When a surface Mo atom (bonded to 10 Mo, and to W and Cl of the adsorbate; level with the adsorbate-free surface's top heavy atom) beside reacted WCl6 (split into Cl2W (on Mo) and 4 × Cl (on Mo)) on clean Mo(110) (coverage 0.89 per nm²) is calculated with r2SCAN ΔSCF on r2SCAN+rVV10 geometries (remark: its lab check passed, but had no case like this; other products may be lower), the Mo 3d5/2 binding energy (referenced to the Fermi level, calibrated to one measured line) is 227.72 eV, the EB(Mo 3d5/2) − EB(substrate Mo 3d5/2) is -0.17 eV, the initial-state component of the Mo 3d5/2 binding energy shift with respect to the substrate line is -0.18 eV and the Mo 3d5/2 core-level shift from the substrate line (final-state part only) is 0.01 eV.